PBE+D4 run on CCaMgO6Si (space group #146) (remark: doubtful: it includes the strain energy of another functional's geometry) finished: CaMgC2O6–CaMgSi2O6 mixing energy (R-3 endmembers as reference) = 99.72 meV atom⁻¹